First-principles data

r²SCAN run on bismuth tin oxide (space group #12), at 12 GPa finished: ρ = 9.302 g cm⁻³, nearest-neighbor distance averaged over all atoms = 2.050 angstrom, mean bond length between the Sn site and its 4 nearest neighbours = 2.028 angstrom